Simulation summary

At the PBEsol level, CdPb<sub>5</sub>SeTe<sub>5</sub> (space group P3m1, #156) (-2.4% biaxial strain in the (0001) plane, other dimensions held) (remark: doubtful: two programs disagree under PBEsol) shows an energy relative to the unstrained structure of 12.87 meV per atom. At the HSE06 level, LaSc3As4Se4 (space group Pm) (+1.5% biaxial strain in the (010) plane) shows a calculated electronic band gap of 0.36 eV.